Compound & Symmetry & System & Functional & Remark & Result \\
\hline
Sb_2 cluster on α-cristobalite SiO₂(101) (2.4 OSiMe3/nm², 2.4 OH/nm²) & - & unreacted with the surface & PBEsol & the same calculation in r2SCAN+rVV10 missed its lab check; may include a change of the surface itself; an atom lies within the surface & E(heaped or upright) − E(flat-lying) 0.00 eV \\
unsupported (101̄0)-oriented slab of 8 cation layers from the P-3m1 hexagonal polymorph of La₂O₃ & - & indexed on a 3.9 × 3.9 × 6.1 Å cell, bare & r2SCAN+rVV10 & not checked against measurements & average M–O_2c bond length at the lower-vacuum-level surface 2.22 angstrom; Bader charge averaged over O sites bound to 2 cations on the face of lower vacuum level -1.35 e; average M–O_4c bond length at the lower-vacuum-level surface 2.47 angstrom; Bader charge averaged over O sites bound to 4 cations on the face of lower vacuum level -1.39 e \\
monoclinic HfO2 & P21/c & Sn on Hf's site next to Y on Hf's site, charge +1, spin 1, about C1 symmetry, nucleus: O with 3 Hf at 2.05 to 2.21 Å, 2.59 Å from the atom with the most spin & HSE06 & - & p-orbital spin population in the atom's PAW sphere 0.089 electrons \\
hydroxylated α-Al₂O₃(0001) surface with 15.3 bridging OH groups per nm² & - & C atom (in C2H5Ga; bonded to 2 H, C and Ga) of the adsorbed product of the step O-H* + O-GaEt2* → (O)2GaEt* + C2H6 (earlier: GaEt3 binds at O-H and loses Et as C2H6), coverage 0.73 per nm² & PBEsol ΔSCF on r2SCAN+rVV10 geometries & its lab check passed, but had no case like this; the product may have lower forms & binding energy Eb of the carbon 1s level with respect to the vacuum level of the surface without adsorbates (calibrated to one measured line) 288.49 eV \\
bond-breaking step MoOF₄* → MoOF₃* + fluorine adatom on molybdenum (110) with a preadsorbed C₂H₅ density of 3.6 nm⁻² & - & 1.12 nm² cell & harmonic transition-state theory on RPBE//rev-vdW-DF2 & the barrier may be too high, as the path starts above the reactants' lowest state; may be too fast, as any rise to the separated fragments isn't counted & log10 of the reactive sticking probability at 300 °C, assuming no blocking by the layer 0.0 \\
SiTi & Pnma, no. 62 & isolated [100] wire in vacuum, 1.02 nm in diameter,, 36 atoms per repeat, as Ti18Si18 & PBEsol on rescaled r2SCAN geometries & functionals differ widely on its moments & highest atom-resolved magnetic moment 0.00 Bohr magnetons \\
polar orthorhombic HfO₂ (space group 29) with cation-site Er at 6.25% and compensating O vacancies on 1.56% of the O sublattice & - & (111) film at 0% biaxial strain, one quasi-random Hf30Er2O63 cell, uniform polarization reversal with oxygen crossing the cation planes, through Pbcm & r2SCAN+rVV10 & - & mean anion displacement relative to the cations 0.703 angstrom; effective anion charge averaged over the switching path -2.03 e \\
one adsorbed P atom on an Ru(0001) substrate & - & - & RPBE & the same calculation in r2SCAN+rVV10 missed its lab check on barriers & Ed (hopping, easiest direction) 0.444 eV \\
4H-CSi & - & Be-H pair (Be(Si)–Hᵢ), 4H polytype, charge -1, on the Si site with 4 C at 1.89 to 1.90 Å, atom: C with 1 Be at 1.79 Å and 3 Si at 1.85 Å, 1.8 Å from the defect & HSE06 ΔSCF on r2SCAN geometries & such values missed their lab check & C 1s core-level shift relative to the same site in the perfect crystal -1.15 eV; C 1s BE shift referenced to the mean over C sites in the pristine host -1.13 eV \\